Computed values

Task: estimate the PBEsol ΔSCF on r²SCAN+rVV10 geometries result for a surface Zn atom (bonded to 3 O, and to I of the adsorbate; 0.8 Å below the adsorbate-free surface's top heavy atom) beside reacted SiH2I2 (split into SiH2 (on O), I (on Zn) and I (on In)) on amorphous InGaZnO4 with 6.9 OH per nm² (coverage 0.86 per nm²) (remark: its lab check passed, but had no case like this; one small patch, and a learned potential made the glass; the surface is metastable, as it has a lower form; its calibration, in a metal, may not carry over; other products may be lower).
Answer: binding energy Eb of the zinc 2p3/2 level with respect to the vacuum level of the surface without adsorbates (calibrated to one measured line) 1026.26 eV